Formula; Space group; Case; Functional; Remark; Result
α-Al2O3; R-3c; Ga on Al's site next to interstitial H, charge 0, spin 1/2, about C3 symmetry; r2SCAN on HSE06 geometries; this charge is never the stable one; "net spin on all the Al atoms 0.01 electrons; net spin on all the Ga atoms 0.00 electrons; net spin on all the H atoms 0.63 electrons; net spin on all the O atoms 0.36 electrons"
clean Si(001)-2×1; -; "band of the bend of SiH bonded to C and two Si (mixed with the C-Si stretch of SiH2 bonded to C and Si; skeletal bend at C bonded to four Si; the highest in wavenumber of 3 such; one mode per cell) at the reacting site after the step Si2H6(g) → Si2H5* + H* (at the two atoms of one dimer (bare Si and bare C)), 2.4 nm² cell"; r2SCAN+rVV10; "not checked against measurements; the product may have lower forms"; infrared intensity (per cell, field normal to the surface) 2.2 km/mol
a free-standing (100) film of 6 cation layers cut from non-polar orthorhombic (Pbcn) ZrO2; -; indexed on a 5.0 × 5.6 × 5.2 Å cell, with 1 HF taken up on each face per 29 Å² cell; r2SCAN on r2SCAN+rVV10 geometries; "not checked against measurements; the Pbcn crystal isn't quite a minimum; the bare film is only metastable"; energy change from the bare film (per HF taken up, negative if favorable) -2.770 eV
amorphous Ga-Zn oxide (Ga:Zn = 1:2); -; Zn atom (bonded to 4 O at 1.88 to 2.10 Å) (the lower in coupling of 2 such), defect-free, quenched sample 7; LAK on r2SCAN geometries; "such values missed their lab check; a learned potential made the glass"; quadrupole coupling C_Q of ⁶⁷Zn 21.6 MHz
Co (cobalt); P6_3/mmc; boron interstitial at an ⟨a⟩ edge dislocation with {10-10} glide plane, b = 1/3⟨11-20⟩, line direction [0001], slip plane (1-100), one defect per 8.2 Å of dislocation line; r2SCAN on RPBE geometries; "this method missed its lab check in other metals; this method wrongly puts fcc cobalt below hcp"; binding energy to the dislocation (positive if they attract) 1.29 eV
amorphous SiO2 with 4.1 OH per nm²; -; "reaction O-H* + O-VO(OiPr)2* → (O)2VO(OiPr)* + iPrOH (later ligand exchange; following O-H* + VO(OiPr)3 → O-VO(OiPr)2* + iPrOH; the grafted V is bonded to one O of the surface), 1.45 nm² cell"; r2SCAN+rVV10; one patch of a glass that a learned potential made; "zero-point correction to the activation barrier -0.15 eV; zero-point correction to the reaction energy (to the separated products) 0.00 eV"
the reaction cyclo[C(CH3)(SiH)CHCHCHCH]* → cyclo[C(CH3)(Si)CHCHCHCH]* + H* on Sc/Si-terminated ScSi(010) (axes c < a < b); -; -; rev-vdW-DF2; this method missed its lab check; activation barrier from the adsorbed reactant 0.48 eV
the gas-phase protolysis Mo(OH)2Cl2 + H2O → Mo(OH)3Cl + HCl; -; -; transition-state theory with Eckart tunneling on PW6B95-D3(BJ)//ωB97X-D3(BJ); "the same calculation in ωB97M-V missed its lab check on rates; overstated, as the saddle lies below the reactants"; "log10 of the rate constant in cm³ molecule⁻¹ s⁻¹ (100 °C, high-pressure limit) -14.7; log10 of the rate constant in cm³ molecule⁻¹ s⁻¹ (200 °C, high-pressure limit) -14.2; log10 of the rate constant in cm³ molecule⁻¹ s⁻¹ (300 °C, high-pressure limit) -14.1; log10 of the rate constant in cm³ molecule⁻¹ s⁻¹ (400 °C, high-pressure limit) -14.0"